compound  symmetry  case  method  remark  work function [eV]
NbS4W  -  2D sheet  r2SCAN+SOC  -  6.08
HfO4Sn  -  (010) thin film, ~10 Å thick ({110} of the parent tetragonal lattice), outermost O replaced by S  PBE  -  5.33
ordered Sc0.6In0.4N  C2/m, No. 12  (100) surface plane, 4.7-Å-thick slab  rev-vdW-DF2  -  4.17
ordered Sn0.5Si1.5Ge3Pb  P31m, No. 157  (10-10) surface plane, 6.2-Å-thick slab  r²SCAN  -  4.11
PdNi  R-3m  (10-10) surface, 6.1 Å film  PW91  -  4.85
iridium oxide (IrO2)  -  (100) thin film, film thickness ~11 Å  r2SCAN+SOC  -  6.18
L10 FePt  -  (110) surface plane, 5.7-Å-thick slab  PBEsol  -  5.13
C2TaV  R-3m, No. 166  (10-10) surface plane, 3.5-Å-thick slab  PBEsol  -  4.02
AsNb6P5  Imm2, No. 44  (010) surface plane, 10.1-Å-thick slab  PBE  -  4.67
FeTeS  Pmn21  (100) surface, 7.2 Å film  optB86b-vdW  doubtful  4.94
tungsten phosphide (WP)  -  (11-20) thin film, film thickness ~10 Å  PBEsol  -  4.80
LaRhGe3  I4mm  (100) surface, 8.9 Å film  r²SCAN  -  4.12